First-principles data

1. low-density amorphous structure of InGaZnO$_{4}$ at 5.24 grams per cubic centimetre, O atom (neighbours Ga at 1.83 Å (which has 3 O), Ga at 1.86 Å (5 O), Zn at 1.99 Å (5 O); 2.77 Å from the defect) at an O vacancy with one H 2.5 Å away (charge 0; as H on metal; the missing O was bonded to 1 Ga and 2 Zn; the metals nearest to the vacant site are Ga at 1.7 Å, Zn at 1.8 Å, Zn at 2.2 Å, Ga at 3.5 Å and Zn at 3.6 Å): LAK on r2SCAN geometries (remark: not checked against measurements; a learned potential made the glass; this form is never the stable one in HSE06) isotropic ¹⁷O hyperfine constant a$_{iso}$ -41.8 MHz, ¹⁷O hyperfine tensor eigenvalue closest to zero -29.4 MHz, intermediate-magnitude principal value of the ¹⁷O hyperfine tensor -29.8 MHz, ¹⁷O hyperfine tensor eigenvalue of greatest magnitude -66.1 MHz